Calculated properties

When Zr₂S (P6₃/mmc, #194) (at a pressure of 7.5 GPa) is calculated with OFR2, the density of states within about 0.2 eV of the Fermi energy is 0.418 states/eV per atom.
We ran r²SCAN+D3(BJ) on C₂HI₅ (Pnma, #62) (at a pressure of 1.5 GPa) and found that its reciprocal of the direction-averaged inverse hole effective mass is 1.517 m0.
We ran r2SCAN meta-GGA on SrZrSe3 (Pnma) (-1% uniaxial strain along [001]) and found that its maximum first-shell bond length around strontium is 3.416 Å and its average transverse strain is 0.349 %.
When Na₆Si₂O₇ (P2/c, #13) (ε_biax = +2% in the (001) plane) is calculated with HSE06 hybrid DFT, the theoretical E_g is 4.99 eV.
We ran LAK on VW₂Si₆ (Immm, #71) (at a pressure of 8 GPa) and found that its density of states within about 0.2 eV of the Fermi energy is 0.267 states/eV per atom.
We ran DFT-LDA on Xe (Im3̄m, #229) (strained +3.6% in shear between [001] and [110]) and found that its ΔE vs. the undeformed cell is 1.264 meV per atom and its τ_shear is 0.224 GPa.
We ran GGA-PBEsol on Mg₄PtRh (Cmmm, #65) and found that its formation energy is -0.49 eV/atom.
When Ba₂NiAs₂ (I4/mmm, #139) is calculated with PBEsol+SOC, the density of states within about 0.2 eV of the Fermi energy is 0.937 states/eV per atom, the maximum spin magnetic moment on a single atom is 0.584 μB and the maximum on-site orbital magnetic moment (absolute value) is 0.038 μB.
When anticotunnite Mg₂Si (+1.6% axial strain in the [001] direction) is calculated with HSE06 hybrid DFT, the density of states within about 0.4 eV of the Fermi energy is 0.138 states/eV per atom.
When Sc₄BiS₃ (Pmmm, #47) is calculated with optB88-vdW, the density of states within about 0.2 eV of the Fermi energy is 0.530 states/eV per atom.
We ran GGA-PBEsol on Ba2MgMoO6 (Fm-3m) and found that its strong-absorption onset (α = 10 μm⁻¹) is 2.798 eV, its optical reflectivity at a wavelength of 589 nm is 19.88 %, its optical constant n at 589 nm is 2.609, its extinction coefficient k at 589 nm is 0.001, its optical constant n at 193 nm is 2.510 and its extinction coefficient k at 193 nm is 0.211.
When Cs2IrCl2Br4 (I4/mmm) is calculated with GGA-PBEsol, the atomic volume is 31.4 A^3/atom.
When WAlCu (I4mm, #107) is calculated with PET-OMat-S (machine-learned potential), the bulk modulus B is 172 GPa.
When Ba₆Se₄S (C2/m, #12) (ε_biax = +1% in the (100) plane) is calculated with GGA-PBEsol, the ΔE vs. the undeformed cell is 1.036 meV per atom and the average in-plane stress (tensile positive) is 0.510 GPa.
When Pt₂ZnIn₂ (P3̄m1, #164) (at a pressure of 8 GPa) is calculated with vdW-DF3-opt2, the atomic volume is 17.6 A^3/atom.
We ran HSE06 hybrid DFT on HfNbSe₂Te₂ (C2/m, #12) (ε_biax = -0.5% in the (100) plane) and found that its theoretical E_g is 0.00 eV.